First-principles data

Task: estimate the HSE result for the (100) surface of TiCu2 (space group Cmcm) (15.7 Å film).
Answer: D(E) averaged from about 0.4 eV below to about 0.4 eV above E$_F$ 0.613 states/eV per atom

Q: What does GGA-PBEsol give for Br replacing S (6-fold site) in Nb$_3$S$_4$ (space group P6$_3$/m) (Br doping level: 6.25%)?
A: The D(E) averaged from about 0.4 eV below to about 0.4 eV above E$_F$ is 0.390 states/eV per atom.

Q: What does HSE give for neutral antisite Ru on the Ti sublattice in Al$_2$IrRu$_3$Ti$_2$ (space group P4/mmm) (cell size N$_{atoms}$ = 32)?
A: The D(E) averaged from about 0.4 eV below to about 0.4 eV above E$_F$ is 0.266 states/eV per atom.

Q: What does r²SCAN give for Hf$_4$SiGe$_3$ (space group Pm$\bar{3}$m)?
A: The D(E) averaged from about 0.4 eV below to about 0.4 eV above E$_F$ is 0.231 states/eV per atom, the G$_H$ is 54.36 GPa, the modulus of elasticity (Hill average) is 142.3 GPa, the mixing energy relative to HfSi and HfGe in the Fm$\bar{3}$m structure is 1.225 meV per atom, the Voigt-Reuss-Hill Poisson ratio ν$_{VRH}$ is 0.309 and the longitudinal wave speed c$_L$ in a polycrystal is 4.397 km/s.

Task: estimate the HSE12s result for Mo$_5$V$_5$Nb$_2$ (space group C2/m).
Answer: D(E) averaged from about 0.4 eV below to about 0.4 eV above E$_F$ 0.740 states/eV per atom

Task: estimate the HSE result for Sn replacing In (site 2 of 3) in In$_6$Cu$_6$La (space group C2/m) (substituted fraction x = 1/12).
Answer: D(E) averaged from about 0.4 eV below to about 0.4 eV above E$_F$ 0.235 states/eV per atom

Task: estimate the r²SCAN result for Fe replacing Al (site 3 of 6) in Al$_6$Cu$_3$Ru (space group P3m1) (substituted fraction x = 1/24).
Answer: D(E) averaged from about 0.4 eV below to about 0.4 eV above E$_F$ 0.234 states/eV per atom, spin polarization near the Fermi level -2.39 %, total spin magnetic moment of the cell 3.743 μ_B and highest spin moment of any atom 3.259 μ_B

Q: What does GGA-PBEsol give for WLaB$_4$ (space group Cmmm)?
A: The D(E) averaged from about 0.4 eV below to about 0.4 eV above E$_F$ is 0.148 states/eV per atom.

Task: estimate the r²SCAN result for neutral antisite Mg on the Co sublattice (4-fold site) in Co$_6$MgSbAs$_3$ (space group P$\bar{6}$m2) (cell size N$_{atoms}$ = 33).
Answer: D(E) averaged from about 0.4 eV below to about 0.4 eV above E$_F$ 0.500 states/eV per atom, spin polarization near the Fermi level -4.21 %, total spin magnetic moment of the cell 13.83 μ_B and highest spin moment of any atom 1.329 μ_B

Task: estimate the r²SCAN result for a neutral vacant Hf site in OsHfAs (space group P31m) (cell size N$_{atoms}$ = 27).
Answer: D(E) averaged from about 0.4 eV below to about 0.4 eV above E$_F$ 0.340 states/eV per atom

Task: estimate the DFT-LDA result for CsCl-type RhIn (space group Pm-3m).
Answer: D(E) averaged from about 0.4 eV below to about 0.4 eV above E$_F$ 0.523 states/eV per atom

Q: What does HSE give for Nb substituting for Ta in TaVW4Mo2 (space group P-4m2) (1 in 4)?
A: The D(E) averaged from about 0.4 eV below to about 0.4 eV above E$_F$ is 0.363 states/eV per atom.

Q: What does GGA-PBEsol give for Mn replacing Ni (site 4 of 4) in Ni$_4$Pd$_3$ (space group R3m) (Mn doping level: 6.25%)?
A: The D(E) averaged from about 0.4 eV below to about 0.4 eV above E$_F$ is 1.432 states/eV per atom, the spin polarization near the Fermi level is -51.95 %, the total spin magnetic moment of the cell is 17.71 μ_B and the highest spin moment of any atom is 3.470 μ_B.

Task: estimate the r²SCAN result for a neutral vacant S site in La$_3$Se$_2$S (space group P$\bar{3}$m1) (cell size N$_{atoms}$ = 24).
Answer: D(E) averaged from about 0.4 eV below to about 0.4 eV above E$_F$ 0.606 states/eV per atom

Task: estimate the mTASK result for a neutral vacant Nb site in Ti$_2$WNbC$_4$ (space group R$\bar{3}$m) (cell size N$_{atoms}$ = 32).
Answer: D(E) averaged from about 0.4 eV below to about 0.4 eV above E$_F$ 0.241 states/eV per atom

Q: What does vdW-DF2 give for neutral antisite Hf on the Sn sublattice in SnZrHf (space group Pnma) (cell size N$_{atoms}$ = 24)?
A: The D(E) averaged from about 0.4 eV below to about 0.4 eV above E$_F$ is 0.859 states/eV per atom.